DFT results

Crystal & Symmetry & System & Functional & Result & measured \\
\hline
Ta12Al & R-3m & - & r²SCAN & crystal density 15.42 g/cc; formation energy with respect to competing phases 155 meV atom⁻¹; E_coh per atom 7.55 eV atom⁻¹; density of states at the Fermi level 0.86 per eV per atom & - \\
Ni4Be3Al & P4/mmm & - & r2SCAN+rVV10 & crystal density 6.33 g/cc; E_coh per atom 4.85 eV atom⁻¹; density of states at the Fermi level 0.314 per eV per atom & - \\
C15 YFe2 & Fd-3m, no. 227 & - & r²SCAN & crystal density 6.68 g/cc; formation energy with respect to competing phases 56 meV atom⁻¹; E_coh per atom 4.44 eV atom⁻¹; density of states at the Fermi level 1.14 per eV per atom & - \\
InSiS3 & R-3, no. 148 & - & r²SCAN & crystal density 3.48 g/cc; formation energy with respect to competing phases 12 meV atom⁻¹; E_coh per atom 3.91 eV atom⁻¹ & - \\
ZrSe3 & P21/m, no. 11 & - & r2SCAN+rVV10 & crystal density 5.66 g/cc; formation energy with respect to competing phases -62 meV atom⁻¹; E_coh per atom 4.76 eV atom⁻¹ & - \\
CuCdGaS3 & Cm & - & r²SCAN & crystal density 4.58 g/cc; formation energy with respect to competing phases 28 meV atom⁻¹; E_coh per atom 3.48 eV atom⁻¹ & - \\
FePt15Se16 & Fmm2, no. 42 & - & r²SCAN & crystal density 10.21 g/cc; E_coh per atom 4.43 eV atom⁻¹ & - \\
Co8InO4(PO4)3F4 & P1, no. 1 & - & r2SCAN+U & crystal density 4.56 g/cc; formation energy with respect to competing phases 109 meV atom⁻¹ & - \\
FeTiSn(PO4)3 & R3c, no. 161 & - & r2SCAN+U & crystal density 3.53 g/cc & - \\
Y3RhGa3 & Cmcm, no. 63 & - & r²SCAN & crystal density 6.43 g/cc; formation energy with respect to competing phases 68 meV atom⁻¹; E_coh per atom 4.53 eV atom⁻¹; density of states at the Fermi level 0.63 per eV per atom & - \\
Zn2Sn2As3P & C2, no. 5 & - & r2SCAN+rVV10 & crystal density 5.34 g/cc; formation energy with respect to competing phases 2 meV atom⁻¹; E_coh per atom 3.13 eV atom⁻¹ & - \\
ilmenite-type MnGeO3 & - & - & r2SCAN+U & crystal density 5.57 g/cc; formation energy with respect to competing phases -11 meV atom⁻¹ & MnGeO3 (orthopyroxene (enstatite type), Pbca): density 4.777 g/cm³ (X-ray lattice constants) \\
Ag2CdS2 & P21/c & - & r2SCAN+rVV10 & crystal density 6.44 g/cc; formation energy with respect to competing phases 86 meV atom⁻¹; E_coh per atom 3.06 eV atom⁻¹ & - \\
La7PtNb24O72 & P1, no. 1 & - & r²SCAN & crystal density 5.17 g/cc; formation energy with respect to competing phases 40 meV atom⁻¹; E_coh per atom 6.78 eV atom⁻¹ & - \\
ScNiC2 & P4/nmm, no. 129 & - & r²SCAN & crystal density 5.22 g/cc; formation energy with respect to competing phases 19 meV atom⁻¹; E_coh per atom 6.35 eV atom⁻¹; density of states at the Fermi level 0.42 per eV per atom & - \\
chalcopyrite AgAlSe2 & - & - & r2SCAN+rVV10 & crystal density 5.01 g/cc; formation energy with respect to competing phases -39 meV atom⁻¹; E_coh per atom 3.79 eV atom⁻¹ & density 5.07 g/cm³ (chalcopyrite, X-ray) \\
CoNb4S8 & P63/mmc & - & r²SCAN & crystal density 4.91 g/cc; formation energy with respect to competing phases -5 meV atom⁻¹; E_coh per atom 5.37 eV atom⁻¹; density of states at the Fermi level 0.32 per eV per atom & - \\
Co10GeB3 & Fm-3m, no. 225 & - & r²SCAN & crystal density 8.36 g/cc; formation energy with respect to competing phases 61 meV atom⁻¹; E_coh per atom 5.06 eV atom⁻¹; density of states at the Fermi level 1.08 per eV per atom & - \\
Th2AgZnSi2 & Pmm2, no. 25 & - & r2SCAN+rVV10 & crystal density 8.88 g/cc; formation energy with respect to competing phases 10 meV atom⁻¹; E_coh per atom 5.10 eV atom⁻¹; density of states at the Fermi level 0.48 per eV per atom & - \\
V6Si5 & Ibam, no. 72 & - & r²SCAN & crystal density 5.21 g/cc; formation energy with respect to competing phases 6 meV atom⁻¹; E_coh per atom 5.24 eV atom⁻¹; density of states at the Fermi level 0.61 per eV per atom & V6Si5 (Ti6Ge5 type, Immm): density 5.09 g/cm³ \\
TlGaTe2 & I4/mcm & - & r²SCAN & crystal density 6.92 g/cc; formation energy with respect to competing phases -69 meV atom⁻¹; E_coh per atom 2.82 eV atom⁻¹ & - \\
RuSi15C16 & Cm, no. 8 & - & r²SCAN & crystal density 3.53 g/cc; formation energy with respect to competing phases 134 meV atom⁻¹; E_coh per atom 6.36 eV atom⁻¹ & - \\
Y15CoO16(O2)8 & Cm & - & PBE0 & crystal density 5.23 g/cc; formation energy with respect to competing phases 62 meV atom⁻¹ & - \\
NiIn31Te16S32 & Cm, no. 8 & - & r2SCAN+rVV10 & crystal density 4.52 g/cc; formation energy with respect to competing phases 55 meV atom⁻¹; E_coh per atom 3.41 eV atom⁻¹ & - \\
Ta11Pt4 & P42/mnm, no. 136 & - & r²SCAN & crystal density 17.90 g/cc; formation energy with respect to competing phases 1 meV atom⁻¹; E_coh per atom 7.77 eV atom⁻¹; density of states at the Fermi level 0.72 per eV per atom & - \\
La2Rh4P3 & I-4m2, no. 119 & - & r²SCAN & crystal density 8.05 g/cc; formation energy with respect to competing phases 9 meV atom⁻¹; E_coh per atom 5.66 eV atom⁻¹; density of states at the Fermi level 0.28 per eV per atom & - \\
Zr3TlN & Pm-3m, no. 221 & spin-unpolarized & r²SCAN & crystal density 8.90 g/cc; E_coh per atom 5.63 eV atom⁻¹; density of states at the Fermi level 0.847 per eV per atom & - \\
Np2Ir3Ga & P63/mmc & - & r²SCAN & crystal density 17.31 g/cc; formation energy with respect to competing phases -56 meV atom⁻¹; E_coh per atom 6.30 eV atom⁻¹; density of states at the Fermi level 0.69 per eV per atom & - \\
Gd11YAl20O48 & F222, no. 22 & - & r²SCAN & crystal density 5.86 g/cc; formation energy with respect to competing phases 1 meV atom⁻¹; E_coh per atom 6.73 eV atom⁻¹ & - \\
Ta2Cr & P42/mnm, no. 136 & - & r2SCAN+rVV10 & crystal density 14.13 g/cc; formation energy with respect to competing phases 82 meV atom⁻¹; E_coh per atom 6.73 eV atom⁻¹; density of states at the Fermi level 0.84 per eV per atom & - \\
PtGa & P4/mmm, no. 123 & - & r²SCAN & crystal density 14.81 g/cc; formation energy with respect to competing phases 218 meV atom⁻¹; E_coh per atom 4.75 eV atom⁻¹; density of states at the Fermi level 0.37 per eV per atom & - \\
Zn3Ta2O8 & C2/c & - & r²SCAN & crystal density 7.14 g/cc; formation energy with respect to competing phases 0 meV atom⁻¹; E_coh per atom 5.72 eV atom⁻¹ & - \\